First-principles data

LaCu2InO4 (P-3m1) by BLYP+D3 => me* 0.42 m_0
zircon-type YAsO4 (I41/amd) by DFT-PBEsol => me* 0.46 m_0
K2NaIrH6 (Fm-3m) by r²SCAN+SOC => me* 0.50 m_0
CdI2 (P-3m1), sheet, 2 layers by r²SCAN+D3(BJ) => me* 0.46 m_0
CaMgNbN3 (C2) by TPSS => me* 0.58 m_0
BaSbAsP (Cm) by DFT-r2SCAN => me* 0.40 m_0
K2HgTe2 (C2/m) by DFT-HSE06 => me* 0.32 m_0
ThSe2Cl2 (C2/m), sheet, 2 ML by HSE06+D3(BJ) => me* 1.36 m_0
Sn2GeS2Se4, sheet by r²SCAN+D3(BJ) => me* 0.38 m_0
CsRbAuCl (R3m) by vdW-DF-cx => me* 0.43 m_0
Cd5S3Te2 (Imm2) by MS-B86bl => me* 0.10 m_0
Li3Hg2In3S8 (P-4) by vdW-DF2 => me* 0.20 m_0
KRb3Li4Te4 (I4mm) by DFT-HSE06 => me* 0.25 m_0
Cs2KMoBrCl5 (I4mm) by revTPSS (remark: doubtful) => me* 2.30 m_0
AgBC4P4 (P-43m) by PBEsol+D3(BJ) => me* 1.88 m_0
Ca2VO4 (Pbam) by DFT-r2SCAN (remark: doubtful) => me* 4.51 m_0